Calculated properties

- alpha-quartz silicon dioxide [P3_221], vacancy–P defect pair (VO–PSi), total magnetization (μB): 1 for q = +2, 0 for q = +1, metastable minimum for q = +1: DD-r²SCAN (remark: such values missed their lab check) vertical emission energy if radiative (electron capture at charge +2) 4.82 eV, vertical photoionization energy (electron release from charge +1) 8.80 eV, vertical emission energy if radiative (hole capture at charge +1) 1.78 eV, vertical photoionization energy (hole release from charge +2) 5.76 eV
- 4H-silicon carbide, Ta-for-Si substitution (TaSi), at the k site of Si, total magnetic moment 0 μ_B for q = +1 and 1 μ_B for q = 0: DD-r²SCAN (remark: such values missed their lab check) vertical emission energy if radiative (electron capture at charge +1) 0.51 eV, vertical photoionization energy (electron release from charge 0) 1.24 eV, vertical emission energy if radiative (hole capture at charge 0) 2.27 eV, vertical photoionization energy (hole release from charge +1) 3.00 eV
- silicon (Si), interstitial W (W(i)), net spin moment: 1 μB for charge +1, 0 μB for charge 0: DFT-r2SCAN (remark: such energies were too low in their lab check) vertical emission energy if radiative (electron capture at charge +1) 0.58 eV, vertical photoionization energy (electron release from charge 0) 0.72 eV, vertical emission energy if radiative (hole capture at charge 0) 0.06 eV, vertical photoionization energy (hole release from charge +1) 0.20 eV
- gallium(III) nitride (GaN), Os-for-Ga substitution (OsGa), net spin moment: 1 μB for charge +2, 0 μB for charge +1: DD-r²SCAN (remark: such values missed their lab check) vertical emission energy if radiative (electron capture at charge +2) 1.91 eV, vertical photoionization energy (electron release from charge +1) 2.96 eV, vertical emission energy if radiative (hole capture at charge +1) 0.73 eV, vertical photoionization energy (hole release from charge +2) 1.78 eV
- aluminum nitride (AlN), vacancy on the Al sublattice (VAl), net spin moment: 2 μB for charge +1, 3 μB for charge 0: DD-r²SCAN (remark: may be a broken-symmetry spin state; such values missed their lab check) vertical emission energy if radiative (electron capture at charge +1) 4.48 eV, vertical photoionization energy (electron release from charge 0) 5.63 eV, vertical emission energy if radiative (hole capture at charge 0) 1.02 eV, vertical photoionization energy (hole release from charge +1) 2.16 eV
- HfZrO4 [Pc], vacancy of O, on the O site with 2 Hf + 1 Zr neighbours at a mean 2.11 Å, net spin 0 μB at charge +2 and 1 μB at charge +1: DD-r²SCAN (remark: such values missed their lab check) vertical emission energy if radiative (electron capture at charge +2) 1.02 eV, vertical photoionization energy (electron release from charge +1) 3.44 eV
- beta-Ga2O3 [C2/m], Tc on Ga's site, on the Ga site with 6 O neighbours at a mean 2.00 Å, net spin 3 μB at charge +1 and 2 μB at charge 0: DD-r²SCAN (remark: such values missed their lab check) vertical emission energy if radiative (electron capture at charge +1) 0.36 eV, vertical photoionization energy (electron release from charge 0) 2.17 eV
- monoclinic HfO2 [P21/c], Sn on Hf's site next to a vacancy of O, on the O site with 3 Hf neighbours at a mean 2.08 Å, net spin 1 μB at charge -1 and 0 μB at charge -2: DD-r²SCAN (remark: such values missed their lab check) vertical emission energy if radiative (electron capture at charge -1) 0.19 eV, vertical photoionization energy (electron release from charge -2) 1.74 eV
- α-Al2O3 [R-3c], interstitial C, net spin 1 μB at charge +1 and 0 μB at charge 0, in a metastable form at charge +1: DD-r²SCAN (remark: one charge is never the lowest (negative U); a lower electronic state was found; such values missed their lab check) vertical emission energy if radiative (electron capture at charge +1) 3.75 eV, vertical photoionization energy (electron release from charge 0) 6.90 eV, vertical emission energy if radiative (hole capture at charge 0) 3.25 eV, vertical photoionization energy (hole release from charge +1) 6.40 eV
- germanium (Ge), O at a substitutional site (OGe), net spin moment: 0 μB for charge 0, 1 μB for charge -1: DFT-r2SCAN (remark: it has rearranged away from the named sites; depends on the cell's size; such energies were too low in their lab check) vertical emission energy if radiative (electron capture at charge 0) 0.22 eV, vertical photoionization energy (electron release from charge -1) 0.36 eV, vertical emission energy if radiative (hole capture at charge -1) 0.09 eV, vertical photoionization energy (hole release from charge 0) 0.22 eV
- beta-silicon nitride, interstitial N (N(i)), total magnetization (μB): 1 for q = -2, 0 for q = -3, metastable minimum for q = -3: DFT-HSE06 (remark: one charge is never the lowest (negative U); such energies were too low in their lab check) vertical emission energy if radiative (electron capture at charge -2) 0.37 eV, vertical photoionization energy (electron release from charge -3) 3.04 eV, vertical emission energy if radiative (hole capture at charge -3) 2.72 eV, vertical photoionization energy (hole release from charge -2) 5.39 eV
- baddeleyite (zirconium dioxide), Re-for-Zr substitution (ReZr), net spin moment: 0 μB for charge +3, 1 μB for charge +2: DFT-r2SCAN (remark: such energies were too low in their lab check) vertical emission energy if radiative (electron capture at charge +3) 2.40 eV, vertical photoionization energy (electron release from charge +2) 3.96 eV
- InGaZnO4 [P2/m], interstitial N, with its cations ordered, net spin 0 μB at charge +5 and 1 μB at charge +4: DFT-HSE06 (remark: a lower electronic state was found; one charge is never the lowest (negative U); an unsure charge correction; such energies were too low in their lab check) vertical emission energy if radiative (electron capture at charge +5) 1.17 eV, vertical photoionization energy (hole release from charge +5) 1.85 eV
- rutile titania [P4_2/mnm], Ag-for-Ti substitution (AgTi), net spin moment: 1 μB for charge -2, 0 μB for charge -3: DFT-HSE06 (remark: depends on the cell's size; such energies were too low in their lab check) vertical emission energy if radiative (electron capture at charge -2) 0.78 eV, vertical photoionization energy (electron release from charge -3) 2.42 eV
- c-indium(III) oxide, Cu-for-In substitution (CuIn), In site surrounded by 6 O atoms averaging 2.18 Å away, m_tot(q = 0) = 2 μB, m_tot(q = -1) = 1 μB, q = -1 not in its ground-state configuration: DD-r²SCAN (remark: such values missed their lab check) vertical emission energy if radiative (electron capture at charge 0) 0.29 eV, vertical photoionization energy (electron release from charge -1) 2.28 eV